Simulation summary

crystal	symmetry	case	functional	result	experimental value
SbAsSe4	Cm	-	LDA	orientationally averaged effective hole mass (harmonic average) 0.224 m_0	-
Mo2C	R-3m	(11-20) facet, 8.9 Å thick film	r²SCAN+SOC	workfunction 4.00 eV	Mo2C (phase not stated): work function = 4.74 eV